{"formula": "tetragonal CaLaRh5As2", "sg": "P4/mmm, no. 123", "xc": "DFT (r2SCAN)", "reflectance at a wavelength of 450 nm [%]": 47, "reflectance at a wavelength of 550 nm [%]": 56, "reflectance at a wavelength of 633 nm [%]": 61, "reflectance at a wavelength of 650 nm [%]": 61}
{"formula": "tetragonal Ba2Au5Ge2", "sg": "P4/mmm, no. 123", "xc": "DFT (r2SCAN)", "reflectance at a wavelength of 450 nm [%]": 32, "reflectance at a wavelength of 550 nm [%]": 47, "reflectance at a wavelength of 633 nm [%]": 51, "reflectance at a wavelength of 650 nm [%]": 51}